Ga2AlP3(010) surface (Cc), 17.3 Å film by TASK => VBM depth below vacuum 5.74 eV
β-InSe (P63/mmc), molybdenum substituting for selenium, 1 in 16 by r2SCAN+rVV10 => energy of substitution 5.31 eV